First-principles data

According to RPA@r2SCAN, ScGaAl₂N₄ in Pm (62% unlike-species pairs, Pm ordering) has an energy relative to the Pm order with 46% unlike pairs of -15.99 meV/atom.